Simulation summary

Compound, Symmetry, Theory, Result
AgAu2O4, "I4_1/a, No. 88", r2SCAN meta-GGA, in-plane (ab) hole effective mass 1.6 m0; hole effective mass along the c axis 6.6 m0
TlUSbO6, Imma, r2SCAN with spin–orbit coupling, VB spin splitting 0.00 meV; valence-band spin-splitting coefficient α 0.00 eV Å; SOC-induced conduction-band spin splitting 0.00 meV; k-linear conduction-band spin-splitting coefficient 0.00 eV Å
Rb2CaMnF6, Fm-3m, HSE06 hybrid DFT, calculated VBM–CBM gap 5.25 eV
Sc5Co2Au, I4/mcm, r2SCAN meta-GGA, mean atomic volume 18.9 Å³ per atom
TaNiP8, "P-31c, No. 163", r2SCAN meta-GGA, unscreened plasma energy of the conduction electrons 2.94 eV; solar energy absorption of an opaque layer 45 %; luminous transmittance T_lum for a 10 nm thin film 24 %; hyperbolic window width 0.00 eV; average interband ε₂ between 800 and 2500 nm 40
YZr2, "Cmcm, No. 63", r2SCAN meta-GGA, real part of the dielectric function at 633 nm -2.1; imaginary dielectric function ε2(633 nm) 27
HfNiPdAl, "P6_3mc, No. 186", r2SCAN meta-GGA, mean atomic volume 15.6 Å³ per atom
Y3SbTe2, P-3m1, r2SCAN+rVV10, DOS at the Fermi level (SOC included) 0.48 per eV per atom